Simulation summary

We ran r2SCAN+D3(BJ) on tetragonal WHfO5 in I4mm, No. 107 and found that its mean electron effective mass is 0.48 electron masses.
We ran PBEsol on hexagonal TiSiO4 (titanium orthosilicate) in P-6m2, No. 187 (remark: doubtful) and found that its mean electron effective mass is 6.32 electron masses.
When trigonal Al5InAs6 in P3m1, No. 156 (shear strain of +1.2% between the [1-100] and [11-20] directions) is calculated with MS2 (remark: doubtful), the mean electron effective mass is 0.33 electron masses.
We ran PBEsol on rhombohedral Zn2Mg5O7 in R-3m, No. 166 (uniaxial strain ε = -2.25% along [11-20]) and found that its mean electron effective mass is 0.33 electron masses.
When trigonal Sn3SSe5 in P3m1, No. 156 is calculated with optB88-vdW (remark: doubtful), the mean electron effective mass is 0.29 electron masses.
We ran vdW-DF-C09 on In4Se3S in P3m1 and found that its mean electron effective mass is 0.07 electron masses.
We ran r2SCAN+D3(BJ) on rhombohedral Zn2Cd2S3Se in R3m, No. 160 (uniaxial strain ε = +3% along [0001]) and found that its mean electron effective mass is 0.15 electron masses.
We ran vdW-DF-C09 on trigonal Zn2SeTe in P3m1, No. 156 and found that its mean electron effective mass is 0.10 electron masses.
When hexagonal Al2GaN3 in P63mc, No. 186 (shear strain of +1.8% between the [1-100] and [0001] directions) is calculated with GLLB-SC, the mean electron effective mass is 0.27 electron masses.
We ran LDA on orthorhombic tin selenide in Pnma, No. 62 (+2.25% [010] uniaxial strain, lateral dimensions fixed) and found that its mean electron effective mass is 0.15 electron masses.
We ran r2SCAN on tetragonal LiKH2S2 in P-4m2, No. 115 (pressure: 4 GPa) and found that its mean electron effective mass is 0.44 electron masses.
We ran PW91 on B4 magnesium oxide (pressure: 4.5 GPa) and found that its mean electron effective mass is 0.36 electron masses.